First-principles data

[r2SCAN] lithium bismuth iridium oxide (Li2BiIrO6) [R3, #146]: avg. Bader charge (Li) = 0.90 e, avg. Bader charge (Bi) = 2.33 e, avg. Bader charge (Ir) = 2.24 e, avg. Bader charge (O) = -1.06 e
[r2SCAN shifted to the HSE06 gap] AgSbF4 [I4_1md, #109]: index of refraction at 589 nm for light polarized perpendicular to the c-axis = 1.71, c-axis refractive index at 589 nm = 1.79
[r2SCAN+U] lanthanum chromium oxide (LaCrO3) [Imma, #74]: minimum Cr–O interatomic distance = 1.97 Å, minimum La–O interatomic distance = 2.40 Å
[r2SCAN] intermetallic Li2Sr3 [P4_2/mnm, #136]: free-carrier plasma energy without interband screening = 2.46 eV, lowest plasmon energy = 5.16 eV, LSPR quality factor −ε′/ε″ (λ = 633 nm) = 3.2, solar absorptance α_s (opaque) = 19 %, fraction of daylight transmitted by a 10-nm-thick film = 71 %, hyperbolic window width = 0.00 eV
[r2SCAN+SOC] calcium cadmium phosphide (Ca2CdP2) [Cmc2_1, #36]: energy separation of the spin-split valence bands = 0.00 meV, CB spin splitting = 0.00 meV
[r2SCAN] half-Heusler LiZnAs [F-43m]: avg. Bader charge (Li) = 0.87 e, avg. Bader charge (Zn) = 0.49 e, avg. Bader charge (As) = -1.36 e
[r2SCAN] Ni3Pd4 [C2/m]: slope of ln(magnetic moment) vs. ln(volume) = 0.19, bulk modulus = 175 GPa
[r2SCAN] intermetallic LaIrAl3 [I4mm, #107]: N(E_F) with SOC = 0.56 per eV per atom, cohesive energy including spin-orbit coupling = 4.95 eV atom⁻¹
[r2SCAN] intermetallic SrPtCu2 [R3m, #160]: cell volume per atom = 20.7 Å³/atom
[r2SCAN+U] Cu2Ti3W(PO4)6 [P1]: n-type DOS effective mass = 18 m_0, N_c at 300 K = 1.9e+21 per cm³, splitting between the lowest CB and the next like-spin CB = 0.00 eV, opposite-spin CB edge relative to the overall CB minimum = 0.03 eV, DOS effective mass m*_DOS (holes) = 14 m_0, effective density of states for holes at T = 300 K = 1.3e+21 per cm³
[r2SCAN+U] nickel iridium oxide (NiIrO4) [I4_1md, #109]: cell volume per atom = 10.1 Å³/atom
[r2SCAN] yttrium oxide (YO) [R-3m, #166] (remark: metallic, and in good metals electrons carry most of the heat): bulk/shear modulus ratio = 2.17, compressional wave velocity = 6.15 km s⁻¹, shear-wave speed c_s = 3.29 km s⁻¹, mean sound velocity v_m = 3.67 km s⁻¹, Debye temperature T_D = 417 K, minimum phonon thermal conductivity = 1.0 W/m-K